First-principles data

| Formula | Symmetry | Functional | Remark | Result |
|---|---|---|---|---|
| Mg3Ni4As4 | Immm | r2SCAN meta-GGA | - | E_f -0.4 eV per atom |
| C14H15NO2S | P-1 | r2SCAN+rVV10 shifted to the HSE06 gap | - | optical absorption edge at 1 μm⁻¹ (direct transitions only) 5.14 eV; theoretical absorption onset relative to the band gap 0.04 eV; optical absorption edge at 10 μm⁻¹ (direct transitions only) 5.15 eV; α at 589 nm (direct transitions only) 0.00 per μm; ideal solar cell efficiency for a 0.5 μm thick absorber with direct absorption only 0.0 % |
| α-Li5AlO4 | - | r2SCAN meta-GGA | - | C44 64.2 GPa; C55 66.6 GPa; C66 69.3 GPa |
| V12PtGe3 | Pmmm | r2SCAN meta-GGA | - | volume 13 Å³ per atom |
| NaBiMoReO8 | I-4 | r2SCAN+U shifted to the HSE06 gap | - | theoretical absorption onset relative to the band gap 0.09 eV; optical absorption edge at 10 μm⁻¹ (direct transitions only) 1.76 eV; α at 589 nm (direct transitions only) 17 per μm; ideal solar cell efficiency for a 0.5 μm thick absorber with direct absorption only 25.8 % |
| Sc5Rh6Ga | Immm | r2SCAN meta-GGA | - | real part ε_1 of the complex permittivity for 633 nm light -4.2; imaginary part of the relative permittivity at 633 nm 13 |
| Zr5CuSb3 | P63/mcm | r2SCAN meta-GGA | - | CIELAB lightness L* 76; redness (a*) -4; CIE b* 9; C* 10 |
| Cs2VO(P2O7) | Pnma | r2SCAN+U | - | C11 37.2 GPa; C12 12.4 GPa; C13 22.7 GPa; C22 77.7 GPa; C23 25.0 GPa; C33 72.9 GPa |
| Sr2YBiO6 | Fm-3m | r2SCAN shifted to the HSE06 gap | - | RI (long-wavelength limit) 1.94; electronic part of the relative permittivity (ε_el) 3.76; refractive index at a wavelength of 589 nm 1.98; ν_d 31; optical absorption edge at 1 μm⁻¹ (direct transitions only) 4.82 eV; theoretical absorption onset relative to the band gap 0.76 eV |
| AgCoF3 | R-3c | HSE06 hybrid DFT | - | largest sphere-integrated Co moment magnitude 2.65 Bohr magnetons |
| Y5Si3 | I4/mcm | r2SCAN meta-GGA | - | electron population outside the atomic regions per formula unit 0.09 |
| TlCu2O2 | Imma | HSE06 hybrid DFT | - | theoretical min. direct gap 2.42 eV; theoretical band gap including spin-orbit coupling 2.06 eV |
| La6ZnGa5 | Immm | r2SCAN meta-GGA | - | CIELAB lightness L* 83; redness (a*) -5; CIE b* 1; C* 5 |
| Ag2CdSiTe3S | Cm | r2SCAN meta-GGA | - | electronic band gap at the r2SCAN level without SOC 0.75 eV |
| FeAu2F8 | P21/c | r2SCAN+U | - | magnetization 0.30 T; P(E_F) -100 % |
| BaPdSn | P213 | r2SCAN meta-GGA | metallic, and in good metals electrons carry most of the heat | B/G ratio 3.14; longitudinal acoustic velocity 3.32 km s⁻¹; shear wave velocity 1.57 km s⁻¹; average sound velocity 1.76 km s⁻¹; Debye temperature 168 K; κ_L,min 0.37 W/(m·K) |